First-principles data

- CaF2 (No. 225), lanthanum on the calcium site paired with lanthanum on the calcium site (La_Ca–La_Ca), in its lowest form at each charge: r²SCAN (remark: the pair may not be bound; not checked against measurements) (2+/1+) CTL above the VBM 6.37 eV, rate of change with pressure of ET − EV for the (+2/+1) level -12 meV/GPa, ∂(E_CBM − ε(+2/+1))/∂P 79 meV/GPa